First-principles data

4H-SiC(0001), with one OH on each top Si atom, etch step (*C)3Si(OH) + HCl(g) → (*C)3SiCl + H2O(g) (HCl replacing OH), 0.98 nm² cell
functional: r²SCAN+rVV10
remark: on the hexagonally stacked one of this polytype's two terraces
r(Si–Cl) (newly formed bond, product): 2.09 Å

bare, unpassivated (0001) surface of the α polymorph of Al2O3, Si atom (bonded to 3 H and N, and to O of the surface) of intact adsorbed trisilylamine, surface concentration Γ = 0.73 nm⁻²
functional: PBEsol ΔSCF on r²SCAN+rVV10 geometries
remark: not checked against measurements; at best metastable, as a reacted form is lower
Si 2p3/2 BE shift from the gas-phase SiH3(NSi2H6) value for Si with bonds to 3 H and N: -0.24 eV

Si in Fd-3m, Ge on Si's site at the extrinsic stacking fault on (111), charge 0
functional: HSE06 on r²SCAN geometries (VASP)
remark: not checked against measurements
segregation energy at the site closest to the fault plane (negative = bound): 0.006 eV
segregation energy at the lowest-energy site near the fault (negative = bound): -0.014 eV

hcp calcium metal
functional: GGA-PBEsol
remark: not checked against measurements
areal ballistic conductance for transport normal to the (0001) plane: 0.410 ×10¹⁵ S/m²
areal ballistic conductance for transport normal to the (10-10) plane: 0.295 ×10¹⁵ S/m²
areal ballistic conductance for transport normal to the (11-20) plane: 0.304 ×10¹⁵ S/m²
areal ballistic conductance for transport normal to the (10-11) plane: 0.347 ×10¹⁵ S/m²
ballistic conductance per area, mean over all planes: 0.354 ×10¹⁵ S/m²

Pd2Al3 in P-3m1, Pd antisite on the Al site (Pd_Al), Wyckoff multiplicity 2, site symmetry 3m.
functional: RPBE + dilute-defect thermodynamics
remark: not checked against measurements
apparent activation energy of defect formation at 300 °C in the perfectly stoichiometric compound: 2.15 eV
effective formation energy at 300 °C with 0.2 at.% excess Al: 2.65 eV
effective formation energy at 300 °C with 0.2 at.% excess Pd: 1.32 eV

CHNCH(ads) → CHNC(ads) + H(ads) on the Ir(111) surface
functional: harmonic transition-state theory on rev-vdW-DF2
remark: this method missed its lab check on barriers
log10(kf/s⁻¹) at 200 °C: 7.5
log10(kf/s⁻¹) at 300 °C: 8.5
log10(kf/s⁻¹) at 400 °C: 9.2
common logarithm of the rate constant of the back reaction in s⁻¹ per site, at 300 °C and unit coverages: 7.7

amidinate adlayer of MeC(NMe)2 on CoSi2(110) terminated by both Co and Si, 1.21 nm² cell, Me-amd: N,N'-dimethylacetamidinate
functional: RPBE//rev-vdW-DF2
remark: not checked against measurements; the surface itself rearranges; a forced packing, past saturation
adlayer formation energy per adsorbate at 4.1 nm⁻², from CH4(g), NH3(g) and H2(g): 6.25 eV

Al-doped m-HfO2 (P21/c), 6.25 cat% Al, with 1.56% compensating O vacancies, εxx = εyy = -2% referred to the polar phase's (001) plane, this phase's own lowest-energy orientation, one SQS realization, Hf30Al2O63
functional: HSE06 on r²SCAN+rVV10 geometries
remark: not checked against measurements
highest occupied level relative to that of the polar Pca2_1 film, aligned at the anions: -0.06 eV
conduction-band-minimum shift from the polar Pca21 film's value, anion-aligned: 0.01 eV